Crystal & Space group & Theory & Remark & Result \\
\hline
Al1 Mg1 Ni2 & P4/mmm & PBEsol & - & elastic stiffness constant C$_{13}$ 109.7 GPa; elastic stiffness constant C$_{33}$ 137.5 GPa; elastic stiffness constant C$_{44}$ 99.23 GPa; Voigt-Reuss-Hill Poisson ratio ν$_{VRH}$ 0.308; polycrystalline P-wave velocity 5.928 km/s; S-wave velocity of the polycrystalline material 3.119 km/s \\
Br6 Cd1 K2 Sn1 & R3 & r2SCAN & - & elastic stiffness constant C$_{13}$ 19.05 GPa; elastic stiffness constant C$_{33}$ 24.61 GPa; elastic stiffness constant C$_{44}$ 8.31 GPa; Voigt-Reuss-Hill Poisson ratio ν$_{VRH}$ 0.367; polycrystalline P-wave velocity 2.948 km/s; S-wave velocity of the polycrystalline material 1.352 km/s \\
Cu1 Hf1 Rh2 & P4/mmm & optPBE-vdW & - & elastic stiffness constant C$_{13}$ 161.1 GPa; elastic stiffness constant C$_{33}$ 262.0 GPa; elastic stiffness constant C$_{44}$ 103.7 GPa; Voigt-Reuss-Hill Poisson ratio ν$_{VRH}$ 0.311; polycrystalline P-wave velocity 4.885 km/s; S-wave velocity of the polycrystalline material 2.556 km/s \\
MgBeSi2As4 & I-4 & PBEsol & - & elastic stiffness constant C$_{13}$ 54.61 GPa; elastic stiffness constant C$_{33}$ 107.3 GPa; elastic stiffness constant C$_{44}$ 49.59 GPa; Voigt-Reuss-Hill Poisson ratio ν$_{VRH}$ 0.273; polycrystalline P-wave velocity 5.651 km/s; S-wave velocity of the polycrystalline material 3.159 km/s \\
Ag1 Cs1 Te1 & P$\bar{6}$m2 & PBEsol & - & elastic stiffness constant C$_{13}$ 9.97 GPa; elastic stiffness constant C$_{33}$ 32.04 GPa; elastic stiffness constant C$_{44}$ 10.93 GPa; Voigt-Reuss-Hill Poisson ratio ν$_{VRH}$ 0.271; polycrystalline P-wave velocity 2.863 km/s; S-wave velocity of the polycrystalline material 1.605 km/s \\
Cu1 Rh2 Ti1 & P4/mmm & PBEsol & - & elastic stiffness constant C$_{13}$ 194.1 GPa; elastic stiffness constant C$_{33}$ 293.8 GPa; elastic stiffness constant C$_{44}$ 128.8 GPa; free-carrier plasma energy averaged over all directions 3.982 eV; basal-plane Drude plasma energy ħω_p 4.308 eV; Drude plasma frequency for light polarized along c 3.233 eV \\
Cu1 Nb1 & P6$_3$/mmc & HSE06 & - & elastic stiffness constant C$_{13}$ 121.1 GPa; elastic stiffness constant C$_{33}$ 246.3 GPa; elastic stiffness constant C$_{44}$ 65.14 GPa; Voigt-Reuss-Hill Poisson ratio ν$_{VRH}$ 0.379; polycrystalline P-wave velocity 5.204 km/s; S-wave velocity of the polycrystalline material 2.294 km/s \\
Lu2FeZnO6 & R-3 & PBEsol & - & elastic stiffness constant C$_{13}$ 77.32 GPa; elastic stiffness constant C$_{33}$ 176.4 GPa; elastic stiffness constant C$_{44}$ 35.76 GPa; max. atomic spin moment m$_s$ 1.572 μ_B; Voigt-Reuss-Hill Poisson ratio ν$_{VRH}$ 0.348; polycrystalline P-wave velocity 4.859 km/s \\
BeZnS2 & P-4m2 & PBEsol & - & elastic stiffness constant C$_{13}$ 67.87 GPa; elastic stiffness constant C$_{33}$ 133.7 GPa; elastic stiffness constant C$_{44}$ 61.04 GPa; Voigt-Reuss-Hill Poisson ratio ν$_{VRH}$ 0.275; polycrystalline P-wave velocity 6.573 km/s; S-wave velocity of the polycrystalline material 3.663 km/s \\
SbAsN6 & R3 & PBEsol & - & elastic stiffness constant C$_{13}$ 53.39 GPa; elastic stiffness constant C$_{33}$ 393.8 GPa; elastic stiffness constant C$_{44}$ 68.10 GPa; Voigt-Reuss-Hill Poisson ratio ν$_{VRH}$ 0.295; polycrystalline P-wave velocity 5.920 km/s; S-wave velocity of the polycrystalline material 3.194 km/s \\
Ba2 Cl6 Mg1 & P$\bar{6}$2m & PBEsol & - & elastic stiffness constant C$_{13}$ 29.69 GPa; elastic stiffness constant C$_{33}$ 67.42 GPa; elastic stiffness constant C$_{44}$ 7.12 GPa; Voigt-Reuss-Hill Poisson ratio ν$_{VRH}$ 0.372; polycrystalline P-wave velocity 3.885 km/s; S-wave velocity of the polycrystalline material 1.756 km/s \\
Ga1 La1 Mn1 & P4/nmm & PBEsol & not the ground state & elastic stiffness constant C$_{13}$ 47.14 GPa; elastic stiffness constant C$_{33}$ 79.77 GPa; elastic stiffness constant C$_{44}$ 10.07 GPa; max. atomic spin moment m$_s$ 2.559 μ_B; Voigt-Reuss-Hill Poisson ratio ν$_{VRH}$ 0.350; polycrystalline P-wave velocity 3.584 km/s \\
AgGa4AlSe8 & P-42m & PBEsol & - & elastic stiffness constant C$_{13}$ 25.84 GPa; elastic stiffness constant C$_{33}$ 47.61 GPa; elastic stiffness constant C$_{44}$ 20.56 GPa; Voigt-Reuss-Hill Poisson ratio ν$_{VRH}$ 0.282; polycrystalline P-wave velocity 3.564 km/s; S-wave velocity of the polycrystalline material 1.963 km/s \\
Ir1 Lu1 & P6$_3$/mmc & optB88-vdW & - & elastic stiffness constant C$_{13}$ 116.8 GPa; elastic stiffness constant C$_{33}$ 211.2 GPa; elastic stiffness constant C$_{44}$ 53.68 GPa; Voigt-Reuss-Hill Poisson ratio ν$_{VRH}$ 0.347; polycrystalline P-wave velocity 3.585 km/s; S-wave velocity of the polycrystalline material 1.736 km/s \\
CdTaN2 & P4/mmm & PBEsol & - & elastic stiffness constant C$_{13}$ 179.0 GPa; elastic stiffness constant C$_{33}$ 409.3 GPa; elastic stiffness constant C$_{44}$ 87.75 GPa; free-carrier plasma energy averaged over all directions 5.562 eV; basal-plane Drude plasma energy ħω_p 6.019 eV; Drude plasma frequency for light polarized along c 4.511 eV \\
Ba2 Ca1 Se3 & P$\bar{3}$m1 & PBEsol & - & elastic stiffness constant C$_{13}$ 31.91 GPa; elastic stiffness constant C$_{33}$ 69.67 GPa; elastic stiffness constant C$_{44}$ 33.97 GPa; Voigt-Reuss-Hill Poisson ratio ν$_{VRH}$ 0.261; polycrystalline P-wave velocity 3.985 km/s; S-wave velocity of the polycrystalline material 2.267 km/s \\